Calculated properties

When substitutional P on the Si site near the Si₃N₄ surface covered with SiO₂ (0.9 Å deep in the a-SiO₂ layer measured from interface 2, bonded to 1 N and 3 O) is calculated with HSE06 (remark: one site in one model; this method missed its lab check), the +1/-1 trap level above the valence band edge of amorphous Si₃N₄ is 2.44 eV, the thermodynamic transition level (+1/-1), energy below the conduction band minimum of amorphous Si₃N₄ is 2.00 eV, the +1/-1 trap level above the valence band edge of amorphous SiO₂ is 4.78 eV and the thermodynamic transition level (+1/-1), energy below the conduction band minimum of amorphous SiO₂ is 2.69 eV.